DFT results

ordered BaSn0.5Ge0.5F4 in #99 was studied in r2SCAN+SOC (remark: doubtful: the result may have an error that comes from the set-up or the analysis), where its CBM effective mass equals 0.67 m₀. Within PBEsol, ordered Hf0.5Zr0.5N in #99 (-2% biaxial strain in the (001) plane) (remark: doubtful) is found to have an energy difference ΔE with respect to the unstrained lattice of 22.00 meV atom⁻¹.